{"compound": "trigonal SrSn2Se3", "space_group": "P-3m1", "system": "Cl_Se (next to 6 Sn), 1 of 12 replaced", "method": "MACE-MPA-0 (machine-learned potential)", "substitution energy [eV]": -0.48}
{"compound": "hexagonal YScCS", "space_group": "P63mc", "system": "N_C, 1 of 8 replaced", "method": "PBEsol", "substitution energy [eV]": -2.89}